Computed values

Task: estimate the DFT-r2SCAN result for the KCuNpS3(0 1 0) surface (Cmcm) (top layer K, then 2 S).
Answer: isotropic surface stress f (tensile positive) -0.2 N/m